CaCuAs2 in Cmcm
functional: r2SCAN
unscreened plasma energy of free electrons: 5.93 eV
least unscreened plasma energy over polarisations: 1.58 eV
lowest plasmon: 15.03 eV
sunlight absorbed by an opaque piece: 44 %
daylight through a 10 nm film: 46 %
width of hyperbolic range: 1.28 eV

gold indium sulfide AuInS₂ in P6₃/mmc, No. 194
functional: r2SCAN
formation energy: -0.53 eV per atom

intermetallic FeRh₄ZnGa₂ in P4/mmm, No. 123
functional: r2SCAN
formation energy: -0.62 eV per atom

aluminum telluride Al₃Te₄ in R3̄m, No. 166
functional: r2SCAN+rVV10
remark: metallic, and in good metals electrons carry most of the heat
bulk over shear modulus: 1.82
longitudinal sound speed: 3.48 km/s
transverse sound speed: 1.96 km/s
mean sound speed: 2.18 km/s
Debye temperature: 216 K
minimum lattice thermal conductivity: 0.46 W/(m K)

nickel indium plutonium oxide NiInPuO₆ in P3̄1c, No. 163
functional: r2SCAN+U
formation energy: -1.88 eV per atom

calcium iron oxide Ca₂Fe₃O₈ in P1̄, No. 2
functional: r2SCAN+U
bulk modulus: 113 GPa

AuRhTeO₆ in P3̄1c, No. 163
functional: r2SCAN
electron effective mass: 1.10 electron masses

iron hafnium telluride FeHf₅Te₃ in Pnma, No. 62
functional: r2SCAN
electrons per atom (filled shells, Te 5p): 4.3
band centre from the Fermi level (filled shells, Te 5p): -3.68 eV

francium molybdenum fluoride Fr₂MoF₆ in I4/mmm, No. 139
functional: r2SCAN+U shifted to the HSE06 gap
refractive index at long wavelengths: 1.56
electronic permittivity: 2.44
refractive index at 589 nm: 1.58
birefringence at long wavelengths: 0.024
birefringence at 589 nm: 0.027
onset of direct absorption at 1 per μm: 5.93 eV

intermetallic BaPd₂Ga in P6₃/mmc, No. 194
functional: r2SCAN
permittivity at 633 nm (ε1): -3.5
permittivity at 633 nm (ε2): 8.6

intermetallic ZrRhPtGa in I4̄m2, No. 119
functional: r2SCAN
bulk modulus: 197 GPa

titanium tin nitride Ti₅Sn₂N₃ in R3̄m, No. 166
functional: r2SCAN
reflectance (450 nm): 49 %
reflectance (550 nm): 57 %
reflectance (633 nm): 56 %
reflectance (650 nm): 56 %

intermetallic MgCu₆Zn₆ in Immm, No. 71
functional: r2SCAN
elastic constant (C44): 34.1 GPa
elastic constant (C55): 51.0 GPa
elastic constant (C66): 41.6 GPa

ordered MgTe₀.₈Se₀.₂ in P3m1, No. 156
functional: r2SCAN+rVV10
distance to the next valence band: 0.00 eV

GeNbS3 in Pnma
functional: r2SCAN+rVV10
electrons per atom (filled shells, Ge 4s): 1.7
band centre from the Fermi level (filled shells, Ge 4s): -7.14 eV
electrons per atom (filled shells, Ge 4p): 1.9
electrons per atom (filled shells, Nb 4d): 3.9
electrons per atom (filled shells, S 3p): 4.4
band centre from the Fermi level (filled shells, S 3p): -3.66 eV

ScFe8Al3 in P3m1
functional: r2SCAN
largest spin moment within a sphere: 2.55 μB

ScHf4N5 in I4/m
functional: r2SCAN
daylight through a 10 nm film: 71 %
width of hyperbolic range: 0.00 eV
mean interband ε2 from 800 to 2500 nm: 12

LaAuAl in Pnma
functional: r2SCAN
electrons per atom (filled shells, Al 3p): 2.3
band centre from the Fermi level (filled shells, Al 3p): -2.29 eV

Pd5AgAl6 in P2/m
functional: r2SCAN
plasma frequency: 7.29 eV
rms Fermi velocity: 10.5 ×10⁵ m/s
resistivity times mean free path: 9.98 ×10⁻¹⁶ Ω m²
lowest plasma frequency: 7.08 eV
highest plasma frequency: 7.58 eV
resistivity times mean free path along best axis: 9.43 ×10⁻¹⁶ Ω m²

magnesium nickel cobalt oxide MgNiCo₃O₈ in R3̄m, No. 166
functional: r2SCAN+U
energy above hull: 111 meV/atom
density: 4.77 g/cm³

intermetallic Mg₅Au₆Ga in Immm, No. 71
functional: r2SCAN
width of hyperbolic range: 0.00 eV
mean interband ε2 from 800 to 2500 nm: 47

NaGaGe₂O₆ pyroxene
functional: r2SCAN
elastic constant (C46): 14.6 GPa

rubidium calcium zinc chloride RbCaZnCl₅ in C2/c, No. 15
functional: r2SCAN+rVV10
hole mass (at 2° from [101]): 2.8 m_e
hole mass (at 2° from [10−1]): 7.5 m_e
hole mass (along b): 8.0 m_e

SrAuSn2 in Cmcm
functional: r2SCAN
states at the Fermi level per eV per atom of its element (Sr 4d): 0.28
states at the Fermi level per eV per atom of its element (Au 5d): 0.094
states at the Fermi level per eV per atom of its element (Sn 5s): 0.067
states at the Fermi level per eV per atom of its element (Sn 5p): 0.33